Calculated properties

CrIrO$_{4}$ (space group Cmmm); time-dependent r²SCAN; TDDFT principal electron energy-loss peak position: 31.1 eV
Ca2RuIrO6 (space group P21/c); time-dependent r²SCAN; TDDFT principal electron energy-loss peak position: 36.8 eV
Si$_{4}$W$_{3}$ (space group I4/mmm); time-dependent r²SCAN; TDDFT principal electron energy-loss peak position: 22.6 eV
Cr$_{3}$IrN (space group Pm$\bar{3}$m); time-dependent r²SCAN; TDDFT principal electron energy-loss peak position: 26.2 eV
TiMoN2 (space group P63/mmc); time-dependent r²SCAN; TDDFT principal electron energy-loss peak position: 26.8 eV
CrIr$_{5}$Mo$_{2}$ (space group Amm2); time-dependent r²SCAN; TDDFT principal electron energy-loss peak position: 29.6 eV
B$_{4}$Cr$_{2}$MnMo$_{3}$ (space group Amm2); time-dependent r²SCAN; TDDFT principal electron energy-loss peak position: 25.7 eV
BrGdMoO$_{4}$ (space group P$\bar{1}$); time-dependent r²SCAN; TDDFT principal electron energy-loss peak position: 18.4 eV
Cl$_{2}$Fe$_{2}$MgMo$_{2}$O$_{8}$ (space group C2/m); time-dependent r²SCAN; TDDFT principal electron energy-loss peak position: 20.4 eV
Cu$_{2}$PbS$_{4}$Si (space group P3$_{2}$21); time-dependent r²SCAN; TDDFT principal electron energy-loss peak position: 19.0 eV
MgAlSi (space group Pnma); time-dependent r²SCAN; TDDFT principal electron energy-loss peak position: 15.2 eV
Ba3RuO6 (space group P21/c); time-dependent r²SCAN; TDDFT principal electron energy-loss peak position: 28.3 eV
Ca2HoMoO6 (space group P2_1/c); time-dependent r²SCAN; TDDFT principal electron energy-loss peak position: 37.6 eV
K2RuCl6 (space group C2/m); time-dependent r²SCAN; TDDFT principal electron energy-loss peak position: 23.9 eV
RuSbU (space group P$\bar{6}$2m); time-dependent r²SCAN; TDDFT principal electron energy-loss peak position: 17.8 eV
RhS$_{4}$V$_{2}$ (space group C2/m); time-dependent r²SCAN; TDDFT principal electron energy-loss peak position: 23.3 eV